r²SCAN run on Hf₄ZnIn₂ in Cmmm finished: nearest-neighbour bond length d(Hf–Zn) = 2.88 Å, nearest-neighbour In–In distance = 3.05 Å, nearest-neighbour Hf–Hf distance = 3.08 Å
r²SCAN run on LaZn₃ in Pmmn finished: nearest-neighbour Zn–Zn distance = 2.58 Å, nearest-neighbour bond length d(La–Zn) = 3.22 Å
r²SCAN run on BaAg₂Ge₂ in I4/mmm finished: nearest-neighbour Ge–Ge distance = 2.51 Å, nearest-neighbour bond length d(Ag–Ge) = 2.72 Å, nearest-neighbour bond length d(Ba–Ge) = 3.51 Å
r²SCAN run on CsK₂NpO₄ in C2/m finished: nearest-neighbour bond length d(Np–O) = 1.98 Å, nearest-neighbour bond length d(K–O) = 2.63 Å, nearest-neighbour bond length d(Cs–O) = 3.01 Å